Calculated properties

1. HgBr2 (Cmc21): PET-MAD-S 1.6+D3(BJ) (machine-learned potential) max. Γ phonon freq. (computed cell) 237.6 1/cm
2. PdCuP2 (P-3m1): PET-OMat-S (machine-learned potential) max. Γ phonon freq. (computed cell) 300.0 1/cm
3. MoW2B6 (R-3m): HSE06 (remark: doubtful: the cells may differ in a second way, such as a distortion that only some of them made, so their differences needn't come from the stated change) max. Γ phonon freq. (computed cell) 898.0 1/cm
4. Cu2MgI4 (I-42m): PBEsol max. Γ phonon freq. (computed cell) 261.3 1/cm, orientationally averaged effective hole mass (harmonic average) 0.671 mₑ
5. K2GaCl5 (I4mm): r2SCAN+D3(BJ)-ATM max. Γ phonon freq. (computed cell) 375.1 1/cm
6. Ag4Ge2Te5S (Cm): r²SCAN max. Γ phonon freq. (computed cell) 284.4 1/cm, ΔH_mix relative to Ag2GeS3 (Cmc21) and Ag2GeTe3 (Cmc21) 21.61 meV atom⁻¹
7. K2GeAs2 (Ibam): r²SCAN max. Γ phonon freq. (computed cell) 271.8 1/cm
8. CoTi (P4/mmm), in the unit cell of CoMn: PBEsol max. Γ phonon freq. (computed cell) 390.4 1/cm, largest local spin magnetic moment μ_spin 0.000 μB
9. LaSnSiSb (Pmmm): HSE06 max. Γ phonon freq. (computed cell) 197.2 1/cm
10. WSe2O (P4/mmm): PET-OMAD-S (machine-learned potential) max. Γ phonon freq. (computed cell) 810.4 1/cm
11. Ag3InGa2O6 (C2/m): r²SCAN max. Γ phonon freq. (computed cell) 652.6 1/cm, ΔH_mix relative to AgInO2 (R-3m) and AgGaO2 (R-3m) 14.71 meV atom⁻¹
12. Cu2SiS2Te (Imm2): r²SCAN max. Γ phonon freq. (computed cell) 523.7 1/cm
13. Y2Ge2O7 (yttrium digermanate) (C2/m): r²SCAN max. Γ phonon freq. (computed cell) 964.1 1/cm
14. ordered CsI2.5Cl0.5 (R-3m): LDA max. Γ phonon freq. (computed cell) 209.0 1/cm, ΔH_mix relative to CsCl3 (R-3m) and CsI3 (R-3m) 53.46 meV atom⁻¹
15. GdSiO (C2/m), uniaxial [11-20] strain of -2%: PBEsol max. Γ phonon freq. (computed cell) 495.3 1/cm, largest local spin magnetic moment μ_spin 6.795 μB, E_strain 3.616 meV atom⁻¹, σ_uniaxial (tensile > 0) -3.341 GPa
16. IrGe (P6_3/mmc): SevenNet-0 (machine-learned potential) max. Γ phonon freq. (computed cell) 201.2 1/cm
17. Cs2KNaOI2 (Immm): r²SCAN max. Γ phonon freq. (computed cell) 273.5 1/cm
18. Rb2CrF5 (P4/mmm), +4.5% biaxial strain in the (001) plane: PET-OMat-S+D3(BJ) (machine-learned potential) max. Γ phonon freq. (computed cell) 606.7 1/cm, E_strain 9.648 meV atom⁻¹, mean in-plane normal stress in the tension-positive convention 1.639 GPa
19. Cd6Se5S (P31m): r²SCAN max. Γ phonon freq. (computed cell) 261.8 1/cm, ΔH_mix relative to CdS (P63mc) and CdSe (P63mc) 1.754 meV atom⁻¹
20. SrCaAu2Sb2 (Cm): PET-OMAD-S (machine-learned potential) max. Γ phonon freq. (computed cell) 181.6 1/cm
21. BiSbS2Te (P2/m): vdW-DF2 max. Γ phonon freq. (computed cell) 218.1 1/cm
22. AlGaSeS (Pm): HSE06+D3 max. Γ phonon freq. (computed cell) 434.9 1/cm, ΔH_mix relative to Ga2SeS (P2/m) and Al2SeS (P2/m) -17.66 meV atom⁻¹
23. Zr5TaPd2Zn4 (I4/mmm): PET-MAD-S 1.6 (machine-learned potential) max. Γ phonon freq. (computed cell) 222.1 1/cm
24. ordered NaCl0.5Br0.5 (P-4m2): PET-OMAD-S (machine-learned potential) max. Γ phonon freq. (computed cell) 197.2 1/cm